With HSE, we obtain for H on As's site in cubic BAs [F-43m] a PL band width W(300 K) for hole capture by the -1 state of 0.21 eV. With DD-RSH-CAM, we obtain for Ta on the Al site in α-Al2O3 [R-3c] a PL band width W(300 K) for hole capture by the +1 state of 0.82 eV. With DD-RSH-CAM, we obtain for a substitutional Mg impurity in diamond (C) a PL band width W(300 K) for hole capture by the -2 state of 0.30 eV. With DD-RSH-CAM, we obtain for Ag on the Si site in β-Si3N4 a PL band width W(300 K) for hole capture by the -3 state of 0.64 eV.